Computed values

At the r2SCAN+rVV10 level, Ti(OiPr)4 adsorbed on amorphous Al2O3 with 7.2 OH per nm² (intact molecule, surface coverage 0.45 nm^-2) (remark: one small patch, and a learned potential made the glass; the surface is metastable, as it has a lower form; a bond of the surface opens) shows a substrate deformation energy E_def,sub of 1.99 eV, an adsorbate deformation energy of 1.27 eV, an interaction energy of the strained adsorbate and surface in the distortion/interaction analysis of -5.42 eV and a nonlocal dispersion contribution to the adsorption energy of -0.96 eV. According to r2SCAN+rVV10, H2S on the (101) surface of α-cristobalite SiO2 carrying 4.9 Cl atoms per nm² (intact molecule, surface coverage 0.61 nm^-2) has a substrate deformation energy E_def,sub of 0.02 eV, an adsorbate deformation energy of 0.00 eV, an interaction energy of the strained adsorbate and surface in the distortion/interaction analysis of -0.24 eV, a nonlocal dispersion contribution to the adsorption energy of -0.14 eV, a ΔZPE_ads of 0.05 eV and a highest normal-mode wavenumber of the adsorbate in the harmonic approximation of 2712 cm⁻¹. At the r2SCAN+rVV10 level, H2S adsorbed on fluorinated bixbyite Y2O3(111), with 9.3 F per nm² (coverage 0.52 per nm², intact) (remark: one of several forms of this termination; at best metastable, as a reacted form is lower in r2SCAN+rVV10) shows a substrate deformation energy E_def,sub of 0.06 eV, an adsorbate deformation energy of 0.00 eV, an interaction energy of the strained adsorbate and surface in the distortion/interaction analysis of -0.60 eV, a nonlocal dispersion contribution to the adsorption energy of -0.13 eV, a ΔZPE_ads of 0.07 eV and a highest normal-mode wavenumber of the adsorbate in the harmonic approximation of 2696 cm⁻¹. According to r2SCAN+rVV10, acetylacetone (enol) adsorbed on a free sheet of graphene (intact molecule, surface coverage 0.77 nm^-2) has a substrate deformation energy E_def,sub of 0.00 eV, an adsorbate deformation energy of 0.00 eV, an interaction energy of the strained adsorbate and surface in the distortion/interaction analysis of -0.55 eV and a nonlocal dispersion contribution to the adsorption energy of -0.35 eV. According to r2SCAN+rVV10, TiCl4 adsorbed on bare θ-TaN(0001), ending in Ta (intact molecule, surface coverage 1.12 nm^-2) (remark: partly dissociated, with a bond stretched by over 18%; the surface is metastable, as it has a lower form; at best metastable, as a reacted form is lower in r2SCAN+rVV10) has a substrate deformation energy E_def,sub of 0.21 eV, an adsorbate deformation energy of 3.05 eV, an interaction energy of the strained adsorbate and surface in the distortion/interaction analysis of -7.75 eV, a nonlocal dispersion contribution to the adsorption energy of -0.76 eV, a ΔZPE_ads of 0.02 eV and a highest normal-mode wavenumber of the adsorbate in the harmonic approximation of 424 cm⁻¹. At the r2SCAN+rVV10 level, NH3 on the AlN(0001) surface with 3/4 ML OH and 1/4 ML H2O on the top Al atoms (intact molecule, surface coverage 1.00 nm^-2) (remark: the slab has an unscreened polarization field; the surface is metastable, as it has a lower form; at best metastable, as a reacted form is lower in r2SCAN+rVV10) shows a substrate deformation energy E_def,sub of 0.21 eV, an adsorbate deformation energy of 0.01 eV, an interaction energy of the strained adsorbate and surface in the distortion/interaction analysis of -0.70 eV, a nonlocal dispersion contribution to the adsorption energy of -0.11 eV, a ΔZPE_ads of 0.09 eV and a highest normal-mode wavenumber of the adsorbate in the harmonic approximation of 3604 cm⁻¹. At the r2SCAN+rVV10 level, O2 adsorbed on a β-Si3N4(0001) surface terminated with 6.0 OH nm⁻² and 6.0 NH nm⁻² (intact molecule, surface coverage 0.67 nm^-2) (remark: the surface is metastable, as it has a lower form) shows a substrate deformation energy E_def,sub of 0.00 eV, an adsorbate deformation energy of 0.00 eV, an interaction energy of the strained adsorbate and surface in the distortion/interaction analysis of -0.16 eV, a nonlocal dispersion contribution to the adsorption energy of -0.10 eV, a ΔZPE_ads of 0.02 eV and a highest normal-mode wavenumber of the adsorbate in the harmonic approximation of 1620 cm⁻¹. At the r2SCAN+rVV10 level, CHF3 on hydroxylated anatase TiO2(001) with 4.7 terminal OH per nm² (intact molecule, surface coverage 0.78 nm^-2) (remark: the real surface's reconstruction is left out) shows a substrate deformation energy E_def,sub of 0.02 eV, an adsorbate deformation energy of 0.01 eV, an interaction energy of the strained adsorbate and surface in the distortion/interaction analysis of -0.39 eV, a nonlocal dispersion contribution to the adsorption energy of -0.16 eV, a ΔZPE_ads of 0.02 eV and a highest normal-mode wavenumber of the adsorbate in the harmonic approximation of 3140 cm⁻¹. According to r2SCAN+rVV10, SiH4 adsorbed on Cu(100), with half a layer of Cl in fourfold hollows (c(2×2)) (intact molecule, surface coverage 0.99 nm^-2) has a substrate deformation energy E_def,sub of 0.00 eV, an adsorbate deformation energy of 0.00 eV, an interaction energy of the strained adsorbate and surface in the distortion/interaction analysis of -0.17 eV, a nonlocal dispersion contribution to the adsorption energy of -0.12 eV, a ΔZPE_ads of 0.03 eV and a highest normal-mode wavenumber of the adsorbate in the harmonic approximation of 2240 cm⁻¹. At the r2SCAN+rVV10 level, HF on hydroxylated β-Ga2O3(010) (5.8 terminal and 5.8 bridging OH per nm²) (intact molecule, surface coverage 0.73 nm^-2) (remark: at best metastable, as a reacted form is lower in r2SCAN+rVV10) shows a substrate deformation energy E_def,sub of 0.51 eV, an adsorbate deformation energy of 0.51 eV, an interaction energy of the strained adsorbate and surface in the distortion/interaction analysis of -1.88 eV, a nonlocal dispersion contribution to the adsorption energy of -0.07 eV, a ΔZPE_ads of 0.05 eV and a highest normal-mode wavenumber of the adsorbate in the harmonic approximation of 1630 cm⁻¹. According to r2SCAN+rVV10, SiMe3(OH) adsorbed on Ru(0001), with a quarter layer of O in hcp hollows (2×2) (intact molecule, surface coverage 0.99 nm^-2) has a substrate deformation energy E_def,sub of 0.05 eV, an adsorbate deformation energy of 0.08 eV, an interaction energy of the strained adsorbate and surface in the distortion/interaction analysis of -1.46 eV and a nonlocal dispersion contribution to the adsorption energy of -0.48 eV. According to r2SCAN+rVV10, NMe3 adsorbed on a free monolayer of MoS2 (intact molecule, surface coverage 0.72 nm^-2) has a substrate deformation energy E_def,sub of 0.00 eV, an adsorbate deformation energy of 0.00 eV, an interaction energy of the strained adsorbate and surface in the distortion/interaction analysis of -0.48 eV and a nonlocal dispersion contribution to the adsorption energy of -0.30 eV.